Calculated properties

BiClF8 [P-1, no. 2] was studied in r2SCAN+rVV10 shifted to the HSE06 gap, where its refractive index extrapolated to infinite wavelength equals 1.64, its optical permittivity ε_opt equals 2.68, its RI at 589 nm equals 1.66, its long-wavelength birefringence equals 0.183, its birefringence (λ = 589 nm) equals 0.195 and its Abbe coefficient equals 32.

Within r2SCAN+U, LiInWF6 [C2/c, no. 15] is found to have a magnitude of the W spin magnetic moment with spin-orbit coupling of 0.91 μ_B and a net spin moment with SOC of 1.95 μB per formula unit.

NbPtZn [Immm, no. 71] was studied in DFT (r2SCAN), where its ε″ (interband, 0.5 eV) equals 42, its ε″ (interband, 0.75 eV) equals 33, its ε″ (interband, 1 eV) equals 34, its ε″ (interband, 1.25 eV) equals 43, its ε″ (interband, 1.5 eV) equals 43 and its ε″ (interband, 2 eV) equals 34.

C3H6BiI2NS2 [C2/c, no. 15] was studied in r2SCAN+rVV10 shifted to the HSE06 gap, where its direct absorption onset at α = 1 μm⁻¹ equals 3.44 eV, its theoretical absorption threshold measured from the band-gap energy equals 0.06 eV, its direct absorption onset at α = 10 μm⁻¹ equals 3.45 eV, its α_direct at λ = 589 nm equals 0.00 per μm and its ideal PCE at 0.5 μm absorber thickness (direct transitions only) equals 1.5 %.

Within r2SCAN+rVV10, CsCuHgCl4 [P21/m, no. 11] is found to have a mean Bader charge on cesium atoms of 0.87 e, a mean Bader charge on copper atoms of 0.73 e, a mean Bader charge on mercury atoms of 0.79 e and a mean Bader charge on chlorine atoms of -0.60 e.

Within DFT (r2SCAN), Bi5Cu4S10 [C2/m, no. 12] is found to have a C46 of -1.0 GPa.

Within r2SCAN+rVV10, NH4(HF)4F [I41/a, no. 88] is found to have an energy separation ΔE to the next valence band of 0.00 eV.

Ca4Ni3Bi8 [P-4m2] was studied in r2SCAN+rVV10, where its plasma frequency equals 4.92 eV, its root mean square (RMS) electron velocity on the Fermi surface equals 6.45 ×10⁵ m/s, its resistivity–mean free path product (ρλ) equals 15.3 ×10⁻¹⁶ Ω m², its lowest plasma frequency ω_p equals 1.45 eV, its maximum plasma energy ħω_p equals 5.93 eV and its resistivity–mean free path product along the best axis equals 10.8 ×10⁻¹⁶ Ω m².

ScAgSn [P63mc, no. 186] was studied in DFT (r2SCAN), where its density of states at the Fermi energy equals 0.17 per eV per atom.

ZrNi4Al2 [P21/m, no. 11] was studied in DFT (r2SCAN), where its L* value equals 76, its a* value equals 3, its b* equals 1 and its CIELAB chroma C* equals 3.

Ti4SnO10 [P-1, no. 2] was studied in DFT (r2SCAN), where its C45 equals 0.6 GPa, its C46 equals 5.0 GPa and its C56 equals 17.4 GPa.

Within DFT (r2SCAN), AgAl3 [P-1, no. 2] is found to have a real relative permittivity (n² − k²) at 633 nm of -25 and an imaginary relative permittivity (2nk) at 633 nm of 24.